Calculated properties

We ran RPBE//r2SCAN+rVV10 on the removal of one surface atom as TiF2(g) on TiN(111), with a full layer of O in the places of the next N, after adsorbing 6.5 F per nm² (0.93 nm² surface cell) (remark: not checked against measurements; a rebuilt layer, which a real surface needn't reach; an upper bound) and found that its removal energy (at the easiest site found, with any ligands taken from the surface) is 4.27 eV.

When the removal of one surface atom as AlBr3(g) on rearranged OH-terminated amorphous Al2O3 with 5.4 OH/nm² replaced by Br (1.11 nm² surface cell) is calculated with RPBE//r2SCAN+rVV10 (remark: not checked against measurements; a rebuilt layer, which a real surface needn't reach; an upper bound; one patch of a glass that a learned potential made), the removal energy (at the easiest site found, with any ligands taken from the surface) is 3.08 eV.

We ran rev-vdW-DF2//r2SCAN+rVV10 on the removal of one surface atom as H2O(g) on H-covered bixbyite In2O3(111) (2.3 H/nm², initially bare) (1.78 nm² surface cell) (remark: not checked against measurements; an upper bound; electrons probably enter the slab's conduction band, so it's sensitive to the cell and method) and found that its removal energy (at the easiest site found, with any ligands taken from the surface) is 1.11 eV.

We ran RPBE//r2SCAN+rVV10 on the removal of one surface atom as SiH2Cl(g) on 4H-SiC(0001), with one H on each top Si atom, after adsorbing 3.1 HCl per nm² (0.98 nm² surface cell) (remark: not checked against measurements; a rebuilt layer, which a real surface needn't reach; an upper bound; on the hexagonally stacked one of this polytype's two terraces) and found that its removal energy (at the easiest site found, with any ligands taken from the surface) is 2.14 eV.